compound, system, functional, remark, (+1/-1) charge transition level above the VBM of GaSb [eV]
Ga dangling bond with two Sb and one O back-bond near the Al2O3/Ga-terminated GaSb(001) interface, "depth 0.0 Å in GaSb from interface 1, upper cation-terminated GaSb(001)/Al2O3 interface", HSE, one site in one model; this method failed its lab check on Si and SiC, 0.37